Computed values

Task: estimate the r2SCAN result for DyRhGa5 (space group P4/mmm).
Answer: volume 18 Å³ per atom

Task: estimate the r²SCANh result for Cu8Ge8O7N8S (space group Cm).
Answer: formation energy -0.6 eV per atom

Task: estimate the r2SCAN result for orthorhombic Sc5Ge2Te2 (space group Cmce).
Answer: shear modulus 45 GPa and Young's modulus 111 GPa

Task: estimate the r2SCAN result for orthorhombic PtCaGe2 (space group Immm).
Answer: formation energy -0.8 eV per atom

Task: estimate the G0W0@r²SCAN result for corundum-type In2O3 (space group R-3c) (start: r²SCAN).
Answer: least direct gap by G0W0 from r2SCAN 3.12 eV and excess of the least direct gap over the band gap by G0W0 from r2SCAN 0.04 eV
In the lab, In2O3 (cubic, Ia-3) shows a band gap of 2.8 eV (direct).

Q: What does PBEsol give for tetragonal TiScAs (space group P4/nmm)?
A: The density is 5.36 g/cm³, the energy above competing phases is -72 meV/atom and the states at Fermi level is 1.02 per eV per atom.

Q: What does r²SCAN+rVV10 give for orthorhombic BaC2O2N4·3H2O(011) (space group Pnma) (remark: perhaps lowered by a distortion)?
A: The surface energy is 0.3 J/m².

Q: What does r²SCAN+rVV10 give for hexagonal DyHI2(0001) (space group P6_3/mmc) (remark: 4f levels left out)?
A: The ionization potential is 6.2 eV.

Task: estimate the r2SCAN result for the neutral V_{O} defect in cubic PbCa6O8 (space group Fm-3m).
Answer: energy of a vacancy of the most electronegative element 3.70 eV and change of the net moment by a vacancy 0.00 μB

Q: What does an optimally tuned hybrid (PBE-based, with a spin-orbit correction) give for Sr2ZnN2 (space group I4/mmm)?
A: The calculated excess of the least direct gap over the band gap, by the optimally tuned hybrid is 0.00 eV.

Task: estimate the r2SCAN result for trirutile WNbLiO6.
Answer: formation energy -2.6 eV per atom

Task: estimate the r2SCAN result for monoclinic Sc6Se2S (space group P2_1/c).
Answer: bulk modulus 76 GPa